DFT results

ordered Zr0.5Ti0.5O2 [Pmn21, no. 31] (+2% biaxial (001) strain at constant perpendicular cell length) was studied in DFT (PBE) (remark: doubtful), where its directionally averaged hole effective mass (harmonic mean) equals 4.620 m₀. Within DFT (r2SCAN), low cristobalite (silica) is found to have a directionally averaged hole effective mass (harmonic mean) of 1.863 m₀. Within DFT (PBEsol), Zn2SnGeO6 [R3] (remark: doubtful) is found to have a directionally averaged hole effective mass (harmonic mean) of 2.382 m₀. Within DFT (PBE), ReTlS4 [I41/amd, no. 141] (pressurized to 2 GPa) is found to have a directionally averaged hole effective mass (harmonic mean) of 0.603 m₀. cubic boron arsenide [F-43m, no. 216] was studied in WC, where its directionally averaged hole effective mass (harmonic mean) equals 0.229 m₀. Within GLLB-SC, a 2D sheet of SnZrS4 is found to have a directionally averaged hole effective mass (harmonic mean) of 0.407 m₀. ordered Sn0.125Si0.875C [Cm, no. 8] was studied in GFN1-xTB (tight binding) (remark: doubtful), where its directionally averaged hole effective mass (harmonic mean) equals 0.877 m₀. GaIn2Sc2N5 [R3m, no. 160] (biaxial ε_∥ = +0.75%, (0001) plane) was studied in DFT (LDA) (remark: doubtful), where its directionally averaged hole effective mass (harmonic mean) equals 0.683 m₀. β-silicon nitride (+2% biaxial (10-10) strain at constant perpendicular cell length) was studied in GFN1-xTB (tight binding), where its directionally averaged hole effective mass (harmonic mean) equals 1.704 m₀, its elastic strain energy equals 12.54 meV atom⁻¹ and its average in-plane stress (tensile positive) equals 8.506 GPa. GaBO2S [Ima2, no. 46] was studied in DFT (r2SCAN), where its directionally averaged hole effective mass (harmonic mean) equals 3.334 m₀. Within DFT (PBE), Ge2Si3O10 [C2] is found to have a directionally averaged hole effective mass (harmonic mean) of 2.354 m₀. Within revPBE, K2TaNbO6 [P4mm] (+2% biaxial strain in the (001) plane, other dimensions held) is found to have a directionally averaged hole effective mass (harmonic mean) of 1.616 m₀.